Calculated properties

DD-PBE0 on HSE06 geometries predicts that copper incorporated on the zirconium sublattice in monoclinic ZrO2 (charge -2, spin 1/2, about C1 symmetry, nucleus: Zr with 7 O at 2.01 to 2.31 Å, 3.6 Å from the atom with the most spin) (remark: not checked against measurements) has a quadrupole coupling eQVzz/h of ⁹¹Zr of -30.4 MHz.

r²SCAN-D4/SMD//B3LYP-D4 predicts that the aqueous cleavage of the Si-N bond of Si(SiH3)(NH2)2-NHSiH3 (a cluster model of silicon-rich nitride) by water (helped by H3PO4) (with 3 extra explicit water molecules and 1 M etchant, via an associative route other than the lowest route identified) (remark: this method missed its lab check; ωB97M-V's Si-N barriers are far below those from measured etch rates) has a Gibbs energy barrier at 25 °C (largest rise from the reactants or any minimum reached first) of 61.5 kJ/mol.

r²SCAN with HSE06 band edges gives ruthenium incorporated on the beryllium sublattice in wurtzite BeO in P6_3mc (remark: less sure for a partly filled d or f shell; the host's gap may be too narrow) a transition level above valence band (+1/0) of 4.01 eV, a transition level below conduction band (+1/0) of 5.56 eV, a transition level above valence band (0/-1) of 5.71 eV, a transition level below conduction band (0/-1) of 3.86 eV, a transition level above valence band (-1/-2) of 7.75 eV and a transition level below conduction band (-1/-2) of 1.82 eV.

r²SCAN gives a sodium interstitial in c-BN (in the most stable geometry along its diffusion pathway) (remark: not checked against measurements) a relaxation volume (charge +1, Fermi level at the valence band top) of 13.4 Å³ and a relaxation volume (charge +1, Fermi level at the conduction band bottom) of 14.0 Å³.

transition-state theory on HSE06-D3(BJ)//r²SCAN+rVV10 gives CF3C2H4SH adsorbed on amorphous SiO2 film surface with an areal OH density of 4.1/nm² (1.45 nm² periodic slab, gas held at 10 Pa) (remark: not checked against measurements; one patch of a glass that a learned potential made; the slab has a lower form) a log10 of the equilibrium fractional coverage by the intact molecule, ignoring reactions (250 °C) of -6.8.

ωB97X-D3(BJ) gives gaseous ZnF(NH2)⁻ (doublet, anion of: amidofluorozinc) a Zn-F distance of 1.889 Å, a Zn-N distance of 1.936 Å and a F-Zn-N angle of 120 degrees.

r²SCAN+rVV10 predicts that t-phase (P42/nmc) Hf0.5Zr0.5O2 with Al and Ce dopants on 6.25% and 3.12% of the cation sites and compensating vacancies on 1.56% of the O sublattice (zero stress, one Zr15Hf14Al2CeO63 special quasirandom structure (SQS)) (remark: the tetragonal cell is distorted, and is tetragonal only on average) has a volume per cation site of 33.49 Å³.

r²SCAN-D4//ωB97X-D3(BJ) gives the gas-phase electron-impact dissociative ionization SiH3Br + e⁻ → H⁺ + SiH2Br + 2e⁻ (remark: not checked against measurements) a thermochemical threshold energy at 0 K of 17.26 eV.

LAK predicts that SrRu2Ge2 in I4/mmm (r2SCAN structure) has a product ρλ of resistivity and mean free path (constant mean free path, along a) of 24.8 ×10⁻¹⁶ Ω m², a product ρλ of resistivity and mean free path (constant mean free path, along c) of 27.6 ×10⁻¹⁶ Ω m² and a product ρλ of resistivity and mean free path (constant mean free path, from the conductivity's mean over directions) of 25.7 ×10⁻¹⁶ Ω m².

PBEsol on r²SCAN geometries gives an additional silver atom in the amorphous SiO2 matrix (mean over the most stable site of each cell) (remark: not checked against measurements; a learned potential made the glass) a transition level above valence band (+1/0) of 3.76 eV and a transition level above valence band (0/-1) of 4.21 eV.

HSE06 on r²SCAN geometries predicts that a Zn atom (bonded to 4 O at 1.93 to 1.99 Å) in amorphous indium gallium zinc oxide with an atomic ratio of In:Ga:Zn = 2:1:3 (non-defective cell, melt-quench realization 1) (remark: such values missed their lab check; a learned potential made the glass) has a quadrupole coupling C_Q of ⁶⁷Zn of -15.1 MHz.

ωB97X-D3(BJ) predicts that gaseous W(NH2NH)(OH)F4 has a dipole moment of 6.74 D.

LAK on r²SCAN geometries predicts that an In atom (bonded to 6 O; 3.30 Å from the defect) at interstitial H (charge +1; as a hydroxyl; nearest metals In at 2.6 Å, In at 2.6 Å, Zn at 2.8 Å, Ga at 3.0 Å and Ga at 3.0 Å) in InGaZnO4 (amorphous, low density, 5.53 g/cm³) (remark: such values missed their lab check, which had only other elements; a learned potential made the glass) has a quadrupole coupling C_Q of ¹¹⁵In of -217 MHz.

LDA predicts that perovskite-type SrTiO3 in which lanthanum replaces 1 of the strontium atoms and aluminum replaces 1 of the titanium atoms in 4 formula units (lowest-energy configuration found, (001) film under 0% biaxial strain, space group P1) (remark: not checked against measurements; for one orientation of the dopants) has a strain energy relative to the stress-free cell of 2.1 meV per formula unit and a mean in-plane stress (positive if tensile) of 1.3 GPa.

HSE06 on r²SCAN geometries gives heavily doped Ge (Fd-3m) with As substituting for 0.781% of the host atoms (3.4×10²⁰ cm⁻³) (regularly spaced neutral dopants, constrained to the pristine r2SCAN cell, no SO coupling, CBM assigned to the L point) (remark: not checked against measurements) a shift on doping of the lowest level into which the conduction band edge splits of -0.281 eV, a spectral weight of the lowest level into which the conduction band edge splits of 12 %, a shift on doping of the second-lowest level into which the conduction band edge splits of -0.037 eV and a spectral weight of the second-lowest level into which the conduction band edge splits of 84 %.

LAK gives potarite (HgPd) in P4/mmm (r²SCAN geometry) a product ρλ of resistivity and mean free path (constant mean free path, along a) of 14.8 ×10⁻¹⁶ Ω m², a product ρλ of resistivity and mean free path (constant mean free path, along c) of 9.78 ×10⁻¹⁶ Ω m² and a product ρλ of resistivity and mean free path (constant mean free path, from the conductivity's mean over directions) of 12.7 ×10⁻¹⁶ Ω m².

r²SCAN-D4//ωB97X-D3(BJ) gives the gas-phase dissociative electron attachment e⁻ + GeMe3(NMe2) → GeMe3⁻ + NMe2 (remark: not checked against measurements) a thermochemical threshold energy at 0 K of 1.81 eV.

r²SCAN+rVV10 gives the reaction Si-O + HF → Si-F + H-O of one molecule with one Si-O bond in amorphous Zn2SiO4 (mean over 2 typical bonds) (remark: barely checked against measurements; a learned potential made the glass; probably about 0.2 eV too low, to judge by coupled cluster on molecules; the search is unsure in glasses with a metal; many such bonds gave no path; the molecule may have easier ways to react; at some sites a higher saddle may lie on the way; at some sites it includes the molecule's move from another atom, where it may react more easily; at some sites the molecule is no longer intact at the start) an activation barrier (from the molecule's lowest state beside the bond) of 0.55 eV.

r²SCAN on r²SCAN+rVV10 geometries gives the adsorbed product of the step O-H* + O-Zr(NMe2)3* → (O)2Zr(NMe2)2* + HNMe2 (earlier: Zr(NMe2)4 binds at O-H and loses NMe2 as HNMe2) on hydroxylated α-Al2O3(0001), with 15.3 bridging OH per nm² (coverage 0.73 per nm²) (remark: the product may have lower forms) a shift of the vacuum level by the adsorbate (relative to the adsorbate-free surface) of 0.31 eV.

transition-state theory on HSE06-D3(BJ)//r²SCAN+rVV10 predicts that the reaction O-[C4H12NSi]* + MoO2Cl2 → O-MoO2Cl* + [C4H12NSi]Cl at a full inhibitor layer of bis(dimethylamino)dimethylsilane (bound by SiMe2(NMe2)2 + H* → SiC4H12N* + C2H7N; 3.1 per nm²), less one molecule per cell, on amorphous Ta2O5 film surface with an areal OH density of 4.7/nm² (1.27 nm² periodic slab, gas held at 10 Pa) (remark: not checked against measurements; one patch of a glass that a learned potential made; the slab has a lower form; with estimated vibrations) has a log10 of the net rate per site in s⁻¹, ignoring competing reactions (250 °C) of -10.3, a log10 of the net rate per site in s⁻¹, ignoring competing reactions (400 °C) of -8.2 and a log10 of the net rate per site in s⁻¹, ignoring competing reactions (550 °C) of -6.8.

rev-vdW-DF2 on r²SCAN+rVV10 geometries predicts that the reaction Si-OH + H2 → Si-H + H2O of one molecule with one Si-OH bond in SiO2 glass with six Si atoms per OH group (represented by Si36O75H6) (lowest of all such bonds tested) (remark: barely checked against measurements; the glass is a bond-switching model; probably about 0.2 eV too low, to judge by coupled cluster on molecules) has a transition-state energy (relative to the free gas and the empty glass) of 2.10 eV.

rev-vdW-DF2 gives PF3 adlayer on the Co/Si-terminated CoSi2(110) surface (lateral cell area: 1.21 nm²) a work function (0.8 per nm²) of 5.26 eV, a mean Bader charge per adsorbate (0.8 per nm²) of -0.07 e, a work function (1.6 per nm²) of 5.40 eV, a mean Bader charge per adsorbate (1.6 per nm²) of -0.06 e, a work function (2.5 per nm²) of 5.49 eV and a mean Bader charge per adsorbate (2.5 per nm²) of -0.06 e.

transition-state theory on RPBE//r²SCAN+rVV10 gives the reaction Si3H8(g) + H* → SiH3* + Si2H6(g) (exchange with a surface group; the molecule's Si atom gives one of its own H atoms to the leaving group, and takes the surface's) at a surface Si atom on H/Si(001)-(2×1) with ε∥ = −1.5% (lateral cell area of 2.29 nm²) (remark: not checked against measurements; a higher saddle may lie on the way) a log10 of the rate of crossing the barrier in s⁻¹ (from the gas at 1 Torr, per free site, 400 °C) of -13.1, a log10 of the rate of crossing the barrier in s⁻¹ (from the gas at 1 Torr, per free site, 600 °C) of -9.7, a log10 of the rate of crossing the barrier in s⁻¹ (from the gas at 1 Torr, per free site, 800 °C) of -7.6 and a log10 of the rate of crossing the barrier in s⁻¹ (from the gas at 1 Torr, per free site, 1000 °C) of -6.1.

rev-vdW-DF2//r²SCAN+rVV10 gives the reaction Ge2H6(g) → GeH3* + GeH3* (dissociative adsorption; GeH3 goes to the Ge adatom and GeH3 to the Ge rest atom) at an adatom and the nearest rest atom (bare Ge and bare Ge) on unpassivated Ge(111)-2×2 surface with germanium adatoms (lateral cell area of 1.66 nm²) (remark: r2SCAN+rVV10 missed its lab check on barriers) an activation barrier (from the adsorbed state) of 0.86 eV, a transition-state energy (relative to the separated reactants) of 0.50 eV, a reverse barrier of 1.52 eV and an overall barrier (largest rise from any state to a later one) of 0.86 eV.

r²SCAN predicts that oxygen at the coincidence interface joining Rh(111) to bcc Ta(110) (minimum-energy interstitial site, Γ = 1/(0.75 nm²), surface cells 6:5, twist θ = 19.5°, strain ε(Ta) = -0.4% and -2.4%) (remark: not checked against measurements; an idealized interface, with no sites tried inside the Ta) has a segregation energy from an interstitial site in bulk Rh (negative if bound) of -4.64 eV.

r²SCAN gives MoSi2 in I4/mmm (C11b-type, [001] compression, transverse and shear stresses relaxed) a Young's modulus (at small strain) of 507 GPa.

harmonic transition-state theory on r²SCAN+rVV10//rev-vdW-DF2 predicts that the step c-[CH2CH2CH2CH2CH2](ad) → c-[CH2CH2CH2CH2CH](ad) + H(ad) on the Si-terminated (011) facet of PtSi (b < a < c) (remark: the same calculation in rev-vdW-DF2 missed its lab check on barriers) has a log10 of the forward rate constant in s⁻¹ (200 °C) of 2.4, a log10 of the forward rate constant in s⁻¹ (300 °C) of 4.0, a log10 of the forward rate constant in s⁻¹ (400 °C) of 5.1, a log10 of the backward rate constant in s⁻¹ (300 °C, per site at unit coverages) of -7.7 and a log10 of the reaction probability per collision from the gas (300 °C) of -7.9.

ωB97M-V//r²SCAN+rVV10 gives the vacancy left by removing a top Ga atom (originally bonded to 6 F) and 3 F on GaF3(01-12) surface at a six-coordinate site (A = 2.01 nm² per surface cell) (remark: not checked against measurements) a change in energy once the other metal atoms can change sites of -0.94 eV.

PBE0-D3(BJ)//ωB97X-D3(BJ) predicts that the reaction YCl3(OH2)(g) → YCl3(g) + H2O(g) (remark: not checked against measurements) has a bond dissociation energy at 0 K of 1.15 eV.

transition-state theory on r²SCAN+rVV10 gives tetrakis(dimethylamido)hafnium adsorbed on a full inhibitor layer of iodoethane (bound by EtI → C2H4* + I* + ½ H2; 2.5 per nm²) on clean Ru(0001) surface (slab cell with a surface area of 1.57 nm²) (remark: not checked against measurements; with estimated vibrations) a Arrhenius activation energy of molecular desorption (250 °C) of 0.89 eV, a log10 of the prefactor of molecular desorption in s⁻¹ (250 °C) of 19.1, a log10 of the rate constant of molecular desorption in s⁻¹ (150 °C) of 8.4, a log10 of the rate constant of molecular desorption in s⁻¹ (250 °C) of 10.5 and a log10 of the rate constant of molecular desorption in s⁻¹ (350 °C) of 11.8.

PBEsol + Boltzmann transport with a constant relaxation time gives orthorhombic NiTa2Se5 (r2SCAN-relaxed structure, a < b < c) (remark: the same calculation in r2SCAN missed its lab check on Hall coefficients for a constant mean free path; without dispersion, so weakly bound layers or chains may lie too far apart; the mean Hall coefficient's sign depends on the scattering that is assumed; so anisotropic that a polycrystal's value can lie far from the mean) an ordinary weak-field Hall coefficient at 295 K (negative if electron-like) (field along a) of -68.1 ×10⁻¹⁰ m³/C, an ordinary weak-field Hall coefficient at 295 K (negative if electron-like) (field along b) of 46.1 ×10⁻¹⁰ m³/C, an ordinary weak-field Hall coefficient at 295 K (negative if electron-like) (field along c) of 7.75 ×10⁻¹⁰ m³/C and an ordinary weak-field Hall coefficient at 295 K (negative if electron-like) (averaged over directions) of -4.74 ×10⁻¹⁰ m³/C.

r²SCAN-D4//PBE0-D3(BJ) gives the gas-phase reaction SiMe3Et → SiHMe3 + C2H4 (remark: not checked against measurements) a reaction enthalpy at 298 K of 133.3 kJ/mol.